DFT results

LC-ωPBE-D3(BJ)/SMD//B3LYP-D4 predicts that the aqueous oxidation of the In-Sb bond of InCl2(H2O)-SbH2 (a cluster model of InSb) by H2O2 (3 further explicit waters, etchant at 1 mol/L, multistep oxidation) (remark: this method missed its lab check; includes the metal's uptake of water; the metal may hold too few waters) has a ΔG(separated reactants → reactant complex) at 25 °C of 11.8 kJ/mol, a Gibbs energy of the first transition state relative to the separated reactants (Sb-O forms, O-O breaks and 3 H transfers, 25 °C) of 137.4 kJ/mol, a Gibbs energy of the first intermediate relative to the separated reactants (with the bond whole and no new group other than water on the metal after the oxidant has split, 25 °C) of -228.2 kJ/mol, a ΔG‡ of TS2 (2 H transfers) measured from the separated reactants at 25 °C of -228.7 kJ/mol, a Gibbs energy of the second intermediate relative to the separated reactants (with the bond whole and no new group other than water on the metal after the oxidant has split, 25 °C) of -260.9 kJ/mol and a free energy of the product complex with respect to the isolated reactants at 25 °C of -291.1 kJ/mol. transition-state theory on r2SCAN+rVV10 gives the reaction SiH3(NiPr2) → SiH2(NiPr2)* + H* (SiH3(NiPr2) = (diisopropylamino)silane) at a full inhibitor layer of (dimethylamino)trimethylsilane (bound by SiMe3(NMe2) → SiC5H14N* + ½ H2; 2.0 per nm²), less one molecule per cell, on bare Mo(110) surface (surface cell area 1.54 nm², p = 10 Pa) (remark: not checked against measurements; an upper limit; with estimated vibrations) a log10 of the reaction probability per impingement at T = 250 °C of 0.0. ωB97M-V//ωB97X-D3(BJ) predicts that the gas-phase dissociative ionization e⁻ + LaMeCl2 → LaCl2⁺ + CH3 + 2 e⁻ (remark: not checked against measurements) has a thermodynamic energy threshold E_thr at 0 K of 8.72 eV. scalar-relativistic r2SCAN gives an isolated pair of neutral Br and Ir atoms (lowest electronic state found, spin-unrestricted) a N↑ − N↓ at 0.8 Å separation of 0.00, a N↑ − N↓ at 0.9 Å separation of 0.00, a N↑ − N↓ at 1 Å separation of 2, a N↑ − N↓ at 1.1 Å separation of 2, a N↑ − N↓ at 1.2 Å separation of 2 and a N↑ − N↓ at 1.3 Å separation of 2.